First-principles data

DFT (PBE) gives CaMgF4 (Cmmm) (+1.2% uniaxial strain along [100]) an elastic strain energy of 0.512 meV/atom and a uniaxial stress (+ tensile, − compressive) of 1.505 GPa.
HSE06 hybrid DFT predicts that SnAl2MgO6 (P-3m1) (-3% biaxial strain in the (0001) plane) has a calculated VBM–CBM gap of 1.59 eV.
GW (G0W0 from PBE) gives AuCsSe (Cmcm) a calculated VBM–CBM gap of 3.04 eV.
optB88-vdW predicts that ZrHfSe4 (P-3m1) (remark: without LO-TO splitting) has a highest-frequency Γ mode without LO–TO splitting of 254 cm^-1.